We ran DFT-r2SCAN on the 193Ir Mössbauer effect in orthorhombic Hf$_4$IrPt$_3$ (Pmm2) and found that its quadrupolar splitting for Ir is 4.16 mm/s, its V$_{zz}$(Ir) is 26.7 ×10²¹ V/m² and its asymmetry parameter of the electric field gradient at Ir is 0.24.
We ran DFT-r2SCAN on the 193Ir Mössbauer spectrum of Sm3Ir4Sn13 (Pm-3n) and found that its quadrupolar splitting for Ir is 0.52 mm/s, its V$_{zz}$(Ir) is 3.36 ×10²¹ V/m² and its asymmetry parameter of the electric field gradient at Ir is 0.00.
When the 197Au Mössbauer spectrum of BaAuInAl2 (I4mm) is calculated with DFT-r2SCAN, the quadrupolar splitting for Au is 0.41 mm/s, the V$_{zz}$(Au) is 3.85 ×10²¹ V/m² and the asymmetry parameter of the electric field gradient at Au is 0.00.
We ran DFT-r2SCAN on the 193Ir Mössbauer effect in tetragonal ScRh$_6$Ir (P4/mmm) and found that its quadrupolar splitting for Ir is 1.20 mm/s, its V$_{zz}$(Ir) is 7.75 ×10²¹ V/m² and its asymmetry parameter of the electric field gradient at Ir is 0.00.
We ran DFT-r2SCAN on the 197Au Mössbauer effect in orthorhombic SrAu (Cmcm) and found that its quadrupolar splitting for Au is 1.41 mm/s, its V$_{zz}$(Au) is 12.6 ×10²¹ V/m² and its asymmetry parameter of the electric field gradient at Au is 0.57.
We ran DFT-r2SCAN on the 197Au Mössbauer effect in orthorhombic AuGe$_2$ (Pnnm) and found that its quadrupolar splitting for Au is 2.27 mm/s, its V$_{zz}$(Au) is 20.4 ×10²¹ V/m² and its asymmetry parameter of the electric field gradient at Au is 0.56.
We ran DFT-r2SCAN on the 197Au Mössbauer effect in orthorhombic Y$_2$ScAu (Imm2) and found that its quadrupolar splitting for Au is -1.66 mm/s, its V$_{zz}$(Au) is -15.4 ×10²¹ V/m² and its asymmetry parameter of the electric field gradient at Au is 0.31.
When the 193Ir Mössbauer effect in tetragonal Rb$_4$IrO$_4$ (I4/m) is calculated with DFT-r2SCAN, the quadrupolar splitting for Ir is 8.19 mm/s, the V$_{zz}$(Ir) is 53.1 ×10²¹ V/m² and the asymmetry parameter of the electric field gradient at Ir is 0.00.
We ran r2SCAN+rVV10 on the 197Au Mössbauer spectrum of CsAuPaS3 (Cmcm) and found that its quadrupolar splitting for Au is -2.07 mm/s, its V$_{zz}$(Au) is -19.4 ×10²¹ V/m² and its asymmetry parameter of the electric field gradient at Au is 0.24.
When the 193Ir Mössbauer effect in orthorhombic Y$_5$Rh$_2$Ir (Pbam) is calculated with DFT-r2SCAN, the quadrupolar splitting for Ir is 4.57 mm/s, the V$_{zz}$(Ir) is 25.8 ×10²¹ V/m² and the asymmetry parameter of the electric field gradient at Ir is 0.98.
We ran r2SCAN+rVV10 on iridium-193 Mössbauer spectra of triclinic IrIn$_{6}$Cl$_{10}$ (#2) and found that its quadrupolar splitting for Ir is 4.52 mm/s, its V$_{zz}$(Ir) is 29.2 ×10²¹ V/m² and its asymmetry parameter of the electric field gradient at Ir is 0.11.
When the 197Au Mössbauer effect in orthorhombic La$_4$Ir$_2$Au (Pnma) is calculated with DFT-r2SCAN, the quadrupolar splitting for Au is 0.54 mm/s, the V$_{zz}$(Au) is 5.13 ×10²¹ V/m² and the asymmetry parameter of the electric field gradient at Au is 0.07.
We ran DFT-r2SCAN on the 197Au Mössbauer effect in tetragonal Ti$_2$AgAu (P4mm) and found that its quadrupolar splitting for Au is -2.22 mm/s, its V$_{zz}$(Au) is -20.9 ×10²¹ V/m² and its asymmetry parameter of the electric field gradient at Au is 0.00.
We ran r2SCAN+rVV10 on the 193Ir Mössbauer effect in trigonal RbPbIrCl$_6$ (P$\bar{3}$1c) and found that its quadrupolar splitting for Ir is 0.23 mm/s, its V$_{zz}$(Ir) is 1.47 ×10²¹ V/m² and its asymmetry parameter of the electric field gradient at Ir is 0.00.
We ran DFT-r2SCAN on the 193Ir Mössbauer effect in monoclinic VNi$_3$Ir (Cm) and found that its quadrupolar splitting for Ir is -1.60 mm/s, its V$_{zz}$(Ir) is -10.4 ×10²¹ V/m² and its asymmetry parameter of the electric field gradient at Ir is 0.11.
When the 193Ir Mössbauer effect in tetragonal Ir$_4$InB$_4$ (P4$_2$/n) is calculated with DFT-r2SCAN, the quadrupolar splitting for Ir is 2.89 mm/s, the V$_{zz}$(Ir) is 16.9 ×10²¹ V/m² and the asymmetry parameter of the electric field gradient at Ir is 0.83.